Calculated properties

Task: estimate the DFT-r2SCAN result for Pt6InSb in P4/mmm.
Answer: real part of the dielectric constant at a wavelength of 633 nm 12 and imaginary permittivity ε″ at 633 nm 38

Q: What does DFT-r2SCAN give for Ba2NiAu in Amm2?
A: The real part of the dielectric constant at a wavelength of 633 nm is -0.38 and the imaginary permittivity ε″ at 633 nm is 15.